CaB5O8(OH)·H2O (P21/c) | r²SCAN+rVV10 | bulk modulus B: 53 GPa
Al2Ge2Sc (P-3m1) | r2SCAN | bulk modulus B: 81 GPa
Cd2OSe (I-42d) | r2SCAN | bulk modulus B: 75 GPa
InRuScZr (P4mm) | r2SCAN | bulk modulus B: 116 GPa
ZrOF2 (Pnna) | r2SCAN | bulk modulus B: 31 GPa
Zr2NiSi (Amm2) | r2SCAN | bulk modulus B: 143 GPa
BiPd6Te (P4/mmm) | r2SCAN | bulk modulus B: 140 GPa
Ga4O8V (C2/m) | r²SCAN+U | bulk modulus B: 175 GPa